First-principles data

Task: estimate the r2SCAN+rVV10 result for the etch step (*O)3SiF + H2(g) → (*O)2SiHF + *OH (H2 breaking the Si-O back bond) on α-cristobalite SiO2(101) with 4.9 single silanols per nm² (1.63 nm² cell) (remark: charges from the smooth valence density).
Answer: Bader charge of the reacting Si atom at the transition state 3.21 e and Bader charge of the reacting O atom at the transition state -1.53 e

Q: What does r2SCAN+rVV10 give for the reaction CoCp(CO)2 → CoC7H5O2* (in which the surface's Si-N bond parts; CoCp(CO)2 = dicarbonyl(cyclopentadienyl)cobalt) on a-Si₃N₄ with an areal density of 4.3 per nm² for NH₂ and 4.3 per nm² for NH (1.16 nm² surface unit cell) (remark: one patch of a glass that a learned potential made; the slab has a lower form)?
A: The Bader charge of the reacting Si atom at the transition state is 3.15 e, the Bader charge of the reacting N atom at the transition state is -1.69 e, the Bader charge of the reacting C atom at the transition state is 0.92 e and the Bader charge of the reacting O atom at the transition state is -1.26 e.

Q: What does r2SCAN+rVV10 give for the reaction Si-H* + MoOCl4 → Si-Cl* + MoHOCl3 on fully H-covered 4H-SiC(0001) with one adatom on each top Si site (0.98 nm² surface unit cell) (remark: on the hexagonally stacked one of this polytype's two terraces)?
A: The Bader charge of the reacting Si atom at the transition state is 2.71 e, the Bader charge of the reacting H atom at the transition state is -0.51 e, the Bader charge of the reacting Mo atom at the transition state is 2.35 e and the Bader charge of the reacting Cl atom at the transition state is -0.61 e.